{"compound": "IrRh2Zn", "space_group": "I4/mmm, no. 139", "method": "LAK", "density of states within about 0.2 eV of the Fermi level [states/eV per atom]": 0.681, "mean Fermi velocity [10⁵ m/s]": 3.800}
{"compound": "Nb2AlC", "space_group": "R-3m", "system": "+3% biaxial strain in the (0001) plane", "method": "r²SCAN+D3(BJ)", "density of states within about 0.2 eV of the Fermi level [states/eV per atom]": 0.477, "mean Fermi velocity [10⁵ m/s]": 4.705, "energy relative to the unstrained cell [meV/atom]": 24.54, "mean in-plane stress, positive in tension [GPa]": 8.907}
{"compound": "Nb2MoPt", "space_group": "Fm-3m, no. 225", "method": "LAK", "density of states within about 0.2 eV of the Fermi level [states/eV per atom]": 1.205, "mean Fermi velocity [10⁵ m/s]": 3.347}
{"compound": "La2GaTe", "space_group": "P4/mmm", "method": "DFT (r2SCAN)", "density of states within about 0.2 eV of the Fermi level [states/eV per atom]": 0.829, "mean Fermi velocity [10⁵ m/s]": 3.416, "Drude plasma energy (mean over directions) [eV]": 3.111, "Drude plasma energy (in the basal plane) [eV]": 2.861, "Drude plasma energy (along c) [eV]": 3.559, "resistivity times mean free path, ρλ (mean over directions) [10⁻¹⁶ Ω m²]": 21.37}
{"compound": "CaCo2O6", "space_group": "P-31m", "system": "+2.25% uniaxial strain along [11-20], other dimensions held", "method": "r²SCAN+rVV10", "remark": "doubtful: the cells may differ in a second way, such as a distortion that only some of them made, so their differences needn't come from the stated change", "density of states within about 0.2 eV of the Fermi level [states/eV per atom]": 0.468}
{"compound": "TiAu4", "space_group": "I4/m, no. 87", "system": "+2.4% isotropic strain within the (110) plane", "method": "DFT (r2SCAN)", "remark": "doubtful: the average over energy may be far from the value at the Fermi level itself, and can even change the other way", "density of states within about 0.2 eV of the Fermi level [states/eV per atom]": 0.643}
{"compound": "AgSn", "space_group": "Cmcm, no. 63", "method": "DFT (r2SCAN)", "density of states within about 0.2 eV of the Fermi level [states/eV per atom]": 0.357, "Drude plasma energy (mean over directions) [eV]": 7.538, "resistivity times mean free path, ρλ (mean over directions) [10⁻¹⁶ Ω m²]": 10.54}
{"compound": "C15 NbCo2", "method": "DFT (r2SCAN)", "density of states within about 0.2 eV of the Fermi level [states/eV per atom]": 1.474}
{"compound": "1T-TaSe2", "system": "-2% uniaxial deformation along [1-100]", "method": "DFT (PBEsol)", "density of states within about 0.2 eV of the Fermi level [states/eV per atom]": 0.512, "mean Fermi velocity [10⁵ m/s]": 5.379}
{"compound": "TaIr2Cu", "space_group": "P4/mmm", "method": "DFT (r2SCAN)", "density of states within about 0.2 eV of the Fermi level [states/eV per atom]": 0.175, "mean Fermi velocity [10⁵ m/s]": 6.006, "Drude plasma energy (mean over directions) [eV]": 3.612, "Drude plasma energy (in the basal plane) [eV]": 3.719, "Drude plasma energy (along c) [eV]": 3.390, "resistivity times mean free path, ρλ (mean over directions) [10⁻¹⁶ Ω m²]": 26.57}
{"compound": "UNBr", "space_group": "P4/nmm", "method": "MGGAC", "remark": "doubtful", "density of states within about 0.2 eV of the Fermi level [states/eV per atom]": 0.589, "spin polarisation near the Fermi level [%]": 100}
{"compound": "NaZr2BiTe2", "space_group": "R-3m, no. 166", "system": "at 3 GPa", "method": "DFT (LDA)", "density of states within about 0.2 eV of the Fermi level [states/eV per atom]": 0.419}
{"compound": "Ta3W", "space_group": "Fm-3m, no. 225", "system": "same cell size and shape as V3W", "method": "DFT (r2SCAN)", "density of states within about 0.2 eV of the Fermi level [states/eV per atom]": 0.738, "mean Fermi velocity [10⁵ m/s]": 8.313, "Drude plasma energy (mean over directions) [eV]": 10.75, "resistivity times mean free path, ρλ (mean over directions) [10⁻¹⁶ Ω m²]": 4.225}
{"compound": "CaCuAl", "space_group": "P-62m, no. 189", "method": "mBEEF", "density of states within about 0.2 eV of the Fermi level [states/eV per atom]": 0.518}
{"compound": "ZrAuIn", "space_group": "P6_3mc, no. 186", "method": "vdW-DF3-opt2", "density of states within about 0.2 eV of the Fermi level [states/eV per atom]": 0.340}
{"compound": "Mg3Sn2Se5", "space_group": "R-3m, no. 166", "system": "same cell size and shape as Mg3Zn2Se5", "method": "SOGGA", "density of states within about 0.2 eV of the Fermi level [states/eV per atom]": 0.049}
{"compound": "AgAuO2", "space_group": "Pmmm, no. 47", "method": "rMS-RPBEl", "density of states within about 0.2 eV of the Fermi level [states/eV per atom]": 0.177, "mean Fermi velocity [10⁵ m/s]": 2.916}
{"compound": "Si5CGe4", "space_group": "R3m, no. 160", "system": "-1% uniaxial deformation along [0001]", "method": "OFR2", "density of states within about 0.2 eV of the Fermi level [states/eV per atom]": 0.059}
{"compound": "W3S2Se4", "space_group": "P3m1, no. 156", "method": "DFT (LDA)", "remark": "doubtful", "density of states within about 0.2 eV of the Fermi level [states/eV per atom]": 0.380}
{"compound": "Nb3SeS5", "space_group": "R3", "method": "rev-vdW-DF2", "density of states within about 0.2 eV of the Fermi level [states/eV per atom]": 0.619}
{"compound": "SrLaCu2As2", "space_group": "P-3m1, no. 164", "system": "same cell size and shape as SrLaPt2As2", "method": "vdW-DF3-opt2", "density of states within about 0.2 eV of the Fermi level [states/eV per atom]": 0.357}
{"compound": "RuWN", "space_group": "Imma, no. 74", "method": "hybrid DFT (HSE06)", "density of states within about 0.2 eV of the Fermi level [states/eV per atom]": 0.340}
{"compound": "Ta2Al3Sn", "space_group": "Fmmm", "method": "rVV10", "density of states within about 0.2 eV of the Fermi level [states/eV per atom]": 0.351}
{"compound": "La2P", "space_group": "I4_1/amd, no. 141", "method": "optB88-vdW", "density of states within about 0.2 eV of the Fermi level [states/eV per atom]": 1.321}
{"compound": "Zr2Mg3Ge", "space_group": "Pmm2, no. 25", "method": "DFT (r2SCAN)", "density of states within about 0.2 eV of the Fermi level [states/eV per atom]": 0.562}
{"compound": "PtAuIn", "space_group": "Imma, no. 74", "method": "hybrid DFT (HSE06)", "density of states within about 0.2 eV of the Fermi level [states/eV per atom]": 0.142, "shear modulus (Hill average) [GPa]": 48.71, "Young's modulus (Hill average) [GPa]": 128.6, "Poisson's ratio (Hill average)": 0.320, "longitudinal speed of sound in a polycrystal [km/s]": 3.716, "transverse speed of sound in a polycrystal [km/s]": 1.913}
{"compound": "Y4CuZn", "space_group": "P4/mmm", "method": "r²SCAN+D3(BJ)+SOC", "density of states within about 0.2 eV of the Fermi level [states/eV per atom]": 1.182}
{"compound": "KSeS7", "space_group": "Cm, no. 8", "method": "HSE12", "density of states within about 0.2 eV of the Fermi level [states/eV per atom]": 0.257}
{"compound": "RuRh", "space_group": "I4_1/amd, no. 141", "method": "r²SCAN+SOC", "density of states within about 0.2 eV of the Fermi level [states/eV per atom]": 1.184, "mean Fermi velocity [10⁵ m/s]": 5.011}
{"compound": "Ti3Mo3PtAl", "space_group": "R3", "method": "r²SCAN+D3(BJ)", "density of states within about 0.2 eV of the Fermi level [states/eV per atom]": 0.862}
{"compound": "CaLaAgCu", "space_group": "F-43m, no. 216", "method": "hybrid DFT (HSE06)", "density of states within about 0.2 eV of the Fermi level [states/eV per atom]": 0.723, "mean Fermi velocity [10⁵ m/s]": 4.680}
{"compound": "MgSc2Ta", "space_group": "Cmmm, no. 65", "method": "hybrid DFT (HSE06)", "density of states within about 0.2 eV of the Fermi level [states/eV per atom]": 0.774, "mean Fermi velocity [10⁵ m/s]": 2.924}